With r²SCAN+rVV10, we obtain for Li6Si2O7 (P-421m) a ρ of 2.25 g/cc, a decomposition energy ΔE$_d$ (compound minus competing phases) of 69 meV per atom and a cohesive energy of the solid of 5.21 eV atom⁻¹. With r²SCAN+rVV10, we obtain for Cu$_2$WS$_4$ (P$\bar{4}$2m) a ρ of 4.85 g/cc, a decomposition energy ΔE$_d$ (compound minus competing phases) of 41 meV per atom and a cohesive energy of the solid of 4.65 eV atom⁻¹. With r²SCAN, we obtain for Cs$_2$AgVS$_4$ (Fddd) a ρ of 3.63 g/cc, a decomposition energy ΔE$_d$ (compound minus competing phases) of -54 meV per atom and a cohesive energy of the solid of 3.76 eV atom⁻¹. Calculations on FeAsSe (P2/m) with r²SCAN yield a ρ of 7.17 g/cc, a cohesive energy of the solid of 3.55 eV atom⁻¹ and a total density of states (TDOS) at E$_F$ of 0.141 per eV per atom. Experiment gives FeAsSe (arsenopyrite type, P21/c) a density of 7.24 g/cm³ (298 K, X-ray density). Calculations on Rh$_3$Tl (Pm$\bar{3}$m) with r²SCAN yield a ρ of 13.71 g/cc, a decomposition energy ΔE$_d$ (compound minus competing phases) of 157 meV per atom, a cohesive energy of the solid of 4.44 eV atom⁻¹ and a total density of states (TDOS) at E$_F$ of 1.10 per eV per atom. Calculations on TbNiSi (Pnma) with GGA-PBE yield a ρ of 7.87 g/cc, a decomposition energy ΔE$_d$ (compound minus competing phases) of -22 meV per atom and a total density of states (TDOS) at E$_F$ of 0.65 per eV per atom. With r²SCAN, we obtain for Sr$_2$Ti$_2$Sb$_2$OF$_2$ (I4/mmm) a ρ of 5.30 g/cc and a total density of states (TDOS) at E$_F$ of 0.24 per eV per atom. Calculations on Rb$_2$LiAlSb$_2$ (Ibam) with GGA-PBE yield a ρ of 3.75 g/cc, a decomposition energy ΔE$_d$ (compound minus competing phases) of -99 meV per atom and a cohesive energy of the solid of 2.51 eV atom⁻¹. With r²SCAN, we obtain for GdZnSn$_2$ (P4/nmm) a ρ of 8.10 g/cc, a decomposition energy ΔE$_d$ (compound minus competing phases) of 23 meV per atom, a cohesive energy of the solid of 3.48 eV atom⁻¹ and a total density of states (TDOS) at E$_F$ of 0.36 per eV per atom. With r²SCAN, we obtain for Zr$_4$PtSi$_4$ (Amm2) a ρ of 7.19 g/cc, a decomposition energy ΔE$_d$ (compound minus competing phases) of 10 meV per atom, a cohesive energy of the solid of 6.29 eV atom⁻¹ and a total density of states (TDOS) at E$_F$ of 0.52 per eV per atom. With r²SCAN+rVV10, we obtain for K$_4$BeP$_2$ (C2/m) a ρ of 1.88 g/cc and a cohesive energy of the solid of 2.56 eV atom⁻¹. Calculations on Ag2ZnSnS4 (I-42m) with GGA-PBE yield a ρ of 4.65 g/cc, a decomposition energy ΔE$_d$ (compound minus competing phases) of 6 meV per atom and a cohesive energy of the solid of 3.08 eV atom⁻¹. Measurements on Ag2ZnSnS4 (pirquitasite, I-4) find a density of 4.822 g/cm³ (X-ray density, natural mineral).